At the RPBE level, Pb2ZrHfO6 in P4mm shows a volume of 15 Å³/atom.